First-principles data

Task: estimate the r2SCAN result for a Zn atom (bonded to 4 O at 1.93 to 2.02 Å) (the lower in coupling of 2 such) in non-crystalline In–Ga–Zn oxide with [In]:[Ga]:[Zn] = 1:3:6 (quenched structure 5, no defects) (remark: such values missed their lab check; a learned potential made the glass; the sign means little, as η is near 1).
Answer: ⁶⁷Zn NQCC (C_Q) -9.9 MHz and quadrupolar asymmetry parameter ηQ 0.90

Q: What does LC-ωPBE-D3(BJ)/SMD//B3LYP-D4 give for Ga–O bond cleavage in Ga(OH)2(H2O)-OGa(OH)2(H2O) (Ga2O3 cluster model) by HO2⁻ in aqueous solution with the anion's O–O bond left intact (3 extra explicit H2O, [etchant] = 1 M, incoming ligand coordinates to the metal first) (remark: this method missed its lab check; includes the metal's uptake of water; the metal may hold too few waters; forms with a further bridge, which can be much lower, were left out)?
A: The Gibbs energy of activation for TS1 measured from the separated reactants (Ga-O formation and H transfer, 25 °C) is -8.9 kJ mol⁻¹, the free energy at 25 °C of the intermediate with the bond unbroken and a new non-aqua ligand on the metal centre, relative to the isolated reactants is -47.2 kJ mol⁻¹ and the Gibbs energy at 25 °C of the second transition state, where the gallium–oxygen bond breaks, referenced to infinitely separated reactants is -11.3 kJ mol⁻¹.

Q: What does r2SCAN give for cleavage on the (0001) plane of PtCoO2 (R-3m) (delafossite structure, cut between atomic planes 2.00 Å apart, with O outermost on one side and Pt on the other) (remark: r2SCAN probably overstates the clean faces' magnetism)?
A: The unrelaxed E_sep (opening δ = 0.15 Å) is 0.287 J/m^2, the unrelaxed E_sep (opening δ = 0.3 Å) is 0.895 J/m^2, the unrelaxed E_sep (opening δ = 0.36 Å) is 1.170 J/m^2, the unrelaxed E_sep (opening δ = 0.45 Å) is 1.580 J/m^2, the unrelaxed E_sep (opening δ = 0.6 Å) is 2.222 J/m^2 and the unrelaxed E_sep (opening δ = 0.8 Å) is 2.916 J/m^2.

Q: What does r2SCAN give for Cl substituting for Si at the coincidence interface of C54 TiSi2(001) with N-terminated TiN(111) (substituting for Si 1.8 Å from the interface plane, one solute atom per 1.38 nm², matched at 7:19 surface cells, rotated by 4.2°, TiN strained by -3.1% and -3.6%, with a the shortest axis and c the longest) (remark: not checked against measurements; an idealized interface, with no sites tried inside the TiN; may depend strongly on the coverage)?
A: The E_seg relative to a substitutional site in bulk TiSi2 (negative if bound) is -1.37 eV.

Task: estimate the ωB97M-V/SMD//B3LYP-D4 with no outer waters result for [Pt(OH)4(H2O)2](aq) + C2H2O4 ⇌ [Pt(C2O4)(OH)2(H2O)2](aq) + 2 H2O (ligand, in any protonation state: oxalate) (remark: not checked against measurements, and ωB97M-V/SMD's mean absolute error on binding constants is 9.3 log units).
Answer: log Keq at 25 °C 13.2 and ΔrG° at 25 °C -75.1 kJ mol⁻¹

Q: What does binary-encounter-Bethe (BEB) theory on G0W0 levels//ωB97X-D3(BJ) give for gaseous Hf(OMe)3 (name: trimethoxohafnium) (remark: not checked against measurements)?
A: The total cross section for ionization by electron impact at 8 eV is 0.472 Å², the total cross section for ionization by electron impact at 10 eV is 0.936 Å², the total cross section for ionization by electron impact at 12 eV is 1.97 Å², the total cross section for ionization by electron impact at 15 eV is 3.86 Å², the total cross section for ionization by electron impact at 20 eV is 8.02 Å² and the total cross section for ionization by electron impact at 30 eV is 13.8 Å².

Task: estimate the transition-state theory on RPBE//r2SCAN+rVV10 result for the etch step *OH + *OH → *O + H2O(g) (H2O forming from OH and a neighbouring OH; once the site has reacted with 2 HCl) on bare hexagonal La2O3(0001) (1.20 nm² cell) (remark: not checked against measurements; other bonds change too; the initial surface may have a lower form).
Answer: lg(k/s⁻¹) for surmounting the energy barrier at 25 °C -2.4, lg(k/s⁻¹) for surmounting the energy barrier at 250 °C 4.1 and lg(k/s⁻¹) for surmounting the energy barrier at 600 °C 7.5

Task: estimate the LAK on r2SCAN geometries result for MgZnO2 (Pmc21) with Ta on 6.25% of the Mg sites (1.3×10²¹ cm⁻³) (ordered alloy, periodic array of neutral dopants, at the undoped r2SCAN lattice, site symmetry 1, no spin-orbit coupling) (remark: not checked against measurements; another form is close in energy, and other methods may prefer it).
Answer: calculated VBM-referenced mean energy of the in-gap impurity band (IB) 2.22 eV, calculated minimum energy E_min of the impurity-derived gap states (vs. VBM) 1.97 eV, calculated high-energy edge of the impurity band in the forbidden gap, measured from the top of the valence band 2.27 eV, occupancy of the in-gap impurity band 100 %, degree of localisation on Ta of the impurity band in the gap 30 % and percentage of the dopant-induced band in the gap residing on the atoms next to tantalum 16 %

Q: What does ωB97M(2) with measured sublimation enthalpies and rev-vdW-DF2's formation energy of the solid give for the reaction 1/2 [CoCl2]2(g) + 5 SiH3Cl(g) → CoSi2(s) + 1/2 SiCl4(g) + 5/2 SiCl2(g) + 15/2 H2(g) (remark: the same calculation in ωB97M-V missed its lab check)?
A: The enthalpy of reaction at 298 K is 0.14 eV.

Q: What does r2SCAN give for an O atom (bonded to 2 In and 2 Zn; 3.25 Å from the defect) at an O vacancy (charge +2; the missing O was bonded to 2 In and 2 Zn; nearest metals In at 2.1 Å, In at 2.2 Å, Zn at 2.4 Å, Zn at 2.7 Å and Zn at 3.3 Å) in amorphous In-Zn oxide (In:Zn = 1:1) (remark: such values missed their lab check; a learned potential made the glass)?
A: The electric quadrupole coupling constant C_Q of the O-17 nucleus is -2.16 MHz and the quadrupolar asymmetry parameter ηQ is 0.33.

Q: What does PBEsol ΔSCF on r2SCAN geometries give for an O atom (bonded to 1 Si at 1.64 Å and 2 W at 2.07 to 2.20 Å; 2.5 Å from the defect's centre; 1.6 Å into the amorphous SiO2 from the electrode's outer plane) at a W vacancy (in the electrode's outer plane) in a stack of amorphous SiO2 between W(110) electrodes with 1.8 more O per nm² (remark: atoms' shifts narrowly missed their lab check; one small model of the interface; the stack has a lower, rebuilt form)?
A: The ΔEB(O 1s) relative to the same atom in the defect-free system is -0.41 eV, the contribution of initial-state effects to the oxygen 1s XPS shift compared with the same atom without the defect is -0.56 eV and the O 1s chemical shift due to final-state effects, relative to the same atom in the defect-free system is 0.15 eV.

Q: What does RPBE on r2SCAN geometries give for Mg diffusing by the vacancy mechanism in TiB2 (P6/mmm) (Ti-site substitutional–vacancy pair, vacancy also on the Ti site) (remark: not checked against measurements; may not be converged with the cell's size)?
A: The solute–vacancy binding enthalpy at 0 K (positive when the pair is bound) is -0.22 eV.

Task: estimate the HSE06 result for a vacant O site with 2 N occupying 2 adjacent O sites, near the amorphous HfO2/amorphous InGaZn4O7 interface (depth in a-InGaZn4O7 = 0.6 Å, relative to interface 1) (remark: one site in one model; this method missed its lab check).
Answer: isotropic HFCC (14N) of the atom with the largest spin population, charge state +5 15.1 MHz

Q: What does PBEsol give for Au_5 on hydroxylated m-HfO2(-111) (2.3 terminal and 2.3 bridging OH groups per nm²) (unreacted with the surface) (remark: the same calculation in r2SCAN+rVV10 missed its lab check)?
A: The ΔE(upright or heaped − flat-lying) is 0.06 eV.

Task: estimate the ωB97X-D3(BJ) result for a ligand-exchange intermediate for Mo(CH2CHCH2)4(g) + AlCl3(g) → Mo(CH2CHCH2)3Cl(g) + Al(CH2CHCH2)Cl2(g) (S = 0, new bonds formed and old bonds not yet broken).
Answer: S_rel (298 K, 1 bar, separated reactants as zero) -153.8 J/(mol K) and Hirshfeld charge of the first reactant fragment 0.29 e

Q: What does DD-PBE0 on r2SCAN geometries give for an additional W atom in phosphosilicate glass (PSG) containing one P atom for every eight Si atoms (charge state +1, EF at midgap, averaged over the lowest-energy site of each cell) (remark: not checked against measurements; the glass is a bond-switching model)?
A: The solution energy relative to an isolated W atom is -2.95 eV.